Computed values

compound; space group; case; theory; remark; result
trigonal InSiTe₃; P-31m; Fe at the In position (FeIn), substituted fraction x = 1/6; r2SCAN+rVV10; -; "lattice parameter along the a axis 7.047 Å; unit-cell parameter c 7.207 Å; average nearest-neighbor distance at the 6-coordinate dopant site 2.854 Å; ΔV/V (per-atom volumes) -1.206 %"
(001) monoclinic LiTiSi₂O₆ surface; C2/c; 7.4 Å thick film; r2SCAN; -; "average nearest-neighbor distance 1.672 Å; vertical distance between the film's topmost and bottommost nuclei 6.488 Å; smallest interatomic separation 1.559 Å"
A15 V₃Au; -; In at the Au position (In(Au)), substituted fraction x = 1/8; PBEsol; -; substitution energy E_sub 0.67 eV
monoclinic ordered Ta₀.₄Nb₀.₆Ru; P2/m; Ti at the Ta position (TiTa), substituted fraction x = 1/6; HSE06; -; substitution energy E_sub -0.48 eV
tetragonal intermetallic Cs₂SrMgBi₂; P-4m2; -; r2SCAN; -; "lattice parameter along the a axis 5.402 Å; unit-cell parameter c 9.142 Å"
cubic intermetallic Zr₃Au₂Al; Fd-3m; Ti at the Zr position (TiZr), substituted fraction x = 1/12; r2SCAN+D3(BJ)-ATM; -; calculated E_gap (HOMO-LUMO) 0.000 eV
GaAlAs2; Pm; neutral As vacancy (site 6 of 6), 48-atom cell, from the pure elements; LDA; doubtful: it includes the strain energy of another functional's geometry; E_f 3.73 eV
YbNi2Si2; I4/mmm; (100) surface, 7.8 Å film; r2SCAN; -; "average nearest-neighbor distance 2.370 Å; vertical distance between the film's topmost and bottommost nuclei 6.102 Å; smallest interatomic separation 2.211 Å"
D024 TiPd3; P63/mmc; Sn substituting for Ti (site 2 of 2), 1 in 12; PBEsol; -; substitution energy E_sub 0.55 eV
fluorite protactinium(IV) oxide; -; -; SevenNet-l3i5 (machine-learned potential); -; formation energy from the elements -3.57 eV/atom
trigonal hafnium tin telluride HfSnTe₄; P3m1; In at the Sn position (InSn), substituted fraction x = 1/4; PET-MAD-S 1.6 (machine-learned potential); doubtful: it includes the strain energy of another functional's geometry; substitution energy E_sub -0.10 eV
orthorhombic Sr₂In₄O₇N; Pma2; middle dopant pair; MS-B86bl; -; "net μ_spin per cell 2 μB; maximum atom-resolved spin moment 0.540 μB"